Calculated properties

1. TiS$_{2}$ [No. 164], two-dimensional (2D) nanosheet, layer count 2: DFT (LDA) cleavage energy 0.4 J m⁻²
2. SnGe [No. 186], (10$\bar{1}$0) face, H-terminated 7.4 Å slab: DFT (PBE) CBM depth below vacuum 3.7 eV
3. In$_{3}$NAsSb [No. 156]: SevenNet-0 (machine-learned potential) G$_{VRH}$ 10.01 GPa, isotropic Young's modulus in the Voigt–Reuss–Hill (VRH) scheme 28.17 GPa, C$_{11}$ 61.87 GPa, C$_{12}$ 46.77 GPa, C$_{13}$ 38.19 GPa, C$_{33}$ 90.63 GPa
4. TiNbO4 [Cm]: r²SCAN+rVV10 calculated band gap E$_{g}$ 0.0 eV